{"compound": "Ni3RuY2", "space_group": "R-3m", "method": "TM", "electronic DOS in a window of about ±0.2 eV centered on the Fermi energy [states/eV per atom]": 0.880}
{"compound": "SnPdTe", "space_group": "F-43m", "method": "PBEsol", "volume [Å3/atom]": 23.8}
{"compound": "InB3P4", "space_group": "P-4m2", "method": "PBEsol", "electronic DOS in a window of about ±0.2 eV centered on the Fermi energy [states/eV per atom]": 0.102, "polycrystalline shear modulus in the Voigt-Reuss-Hill approximation [GPa]": 82.14, "Hill-averaged Young's modulus [GPa]": 203.6, "C11 [GPa]": 234.3, "C12 [GPa]": 66.01, "C13 [GPa]": 78.94}
{"compound": "Au3Ti2Ca", "space_group": "P4/mmm", "method": "PBEsol", "electronic DOS in a window of about ±0.2 eV centered on the Fermi energy [states/eV per atom]": 1.060, "spin polarization near the Fermi level [%]": 15.38, "highest spin magnetic moment among all atomic sites [Bohr magnetons]": 0.525}
{"compound": "Ca2AgSi", "space_group": "Fm-3m", "method": "HSE12s", "electronic DOS in a window of about ±0.2 eV centered on the Fermi energy [states/eV per atom]": 0.338, "average Fermi velocity [10⁵ m/s]": 6.591}
{"compound": "Pd3Pt3GeSi2", "space_group": "P-6", "method": "SevenNet-0 (machine-learned potential)", "ΔE_f [eV per atom]": -0.66}
{"compound": "ordered Mg0.75Zn0.25O", "space_group": "P-6m2", "system": "+1% uniaxial deformation along [11-20]", "method": "PBEsol", "volume [Å3/atom]": 11.1}
{"compound": "NiHfSi", "space_group": "I4/mmm", "method": "MACE-MPA-0 (machine-learned potential)", "C44 [GPa]": 93.67, "ν_VRH": 0.270, "aggregate compressional wave velocity V_P [km s⁻¹]": 5.251, "transverse elastic wave velocity in the polycrystal [km s⁻¹]": 2.949, "θ_D from elastic constants [K]": 396.5}